Calculations on Mg-doped t-ZrO₂ (P42/nmc) with 3.12% cation substitution, 1.56% charge-compensating and 3.12% uncompensated O vacancies per O site (stress-free, Zr₃₁MgO₆₁ SQS supercell, one configuration) with GGA-PBEsol (remark: the same calculation in r2SCAN+rVV10 missed its lab check) yield an average low-frequency dielectric constant at constant strain of 51.8, a lowest principal low-frequency permittivity at constant strain, electronic plus ionic of 21.6, an intermediate principal component of the static permittivity tensor (clamped) of 62.3 and an ε_max^S (static, largest principal value) of 71.5.